First-principles data

r²SCAN predicts that an ordered alloy with Sb on 1 of 16 Cu sites in Cu [Fm-3m] (neutral Cu15Sb cell of symmetry Im-3m, in tension along [110], other stresses relaxed) has a length of the most stretched Cu–Cu bond at 0% tensile strain of 2.507 Å, a length of the most stretched Cu–Cu bond at 1% tensile strain of 2.539 Å, a length of the most stretched Cu–Cu bond at 2.5% tensile strain of 2.587 Å, a length of the most stretched Cu–Cu bond at 5% tensile strain of 2.673 Å, a length of the most stretched Cu–Cu bond at 6.2% tensile strain of 2.718 Å and a length of the most stretched Cu–Cu bond at 7.5% tensile strain of 2.765 Å.